Computed values

Within r2SCAN, ScAlO$_{3}$ (scandium aluminate) (Cmcm, orthorhombic) is found to have a formation energy per atom of -3.5 eV atom⁻¹.